Simulation summary

compound & space group & system & method & remark & generalised configuration coordinate offset ΔQ between the +4 and +3 charge states [amu^½ Å] & maximum ionic displacement between the +4 and +3 charge states [Å] \\
\hline
ordered Hf$_{0.5}$Zr$_{0.5}$O$_{2}$ & #7 & substitutional C impurity at the O site (CO), Hf2Zr2-coordinated O site (⟨d⟩ 2.19 Å), then after e⁻ capture a Hf2Zr2-coordinated O site (⟨d⟩ 2.19 Å), net magnetization 0 μB at charge +4, 1 μB at charge +3, charge +3 in a metastable form & HSE06 & it has rearranged away from the named sites & 4.69 & 0.30 \\